Calculated properties

| Formula | System | Method | Remark | NQCC C_Q for ¹⁷O [MHz] | ηQ |
|---|---|---|---|---|---|
| low-density amorphous InGaZnO₄ (5.24 g/cm³) | O atom (bonded to 2 Ga and 1 Zn; 2.81 Å from the defect) at an O vacancy (charge 0; the missing O was bonded to 1 Ga and 2 Zn; nearest metals Zn at 1.4 Å, Zn at 1.6 Å, Ga at 1.6 Å, Zn at 3.5 Å and Ga at 3.6 Å) | r²SCAN | such values missed their lab check; a learned potential made the glass | 5.16 | 0.56 |